Computed values

## near-interface Si vacancy in a pseudomorphic Si0.75Ge0.25/Si(001) heterostructure, 0.7 Å into Si0.75Ge0.25 from interface no. 1, site having 1 Ge and 3 Si atoms as bonding partners
hybrid DFT (HSE06) results
remark: one site in one model; one charge is only metastable; this method missed its lab check
ε_vert(+2→+1) − E_VBM(Si0.75Ge0.25): -0.06 eV
reorganisation energy released in charge state +1 after vertical charge transition from +2: 0.15 eV
ΔQ = (Σ mi ΔR_i²)^½ between charge states +2 and +1: 4.1 amu^½ Å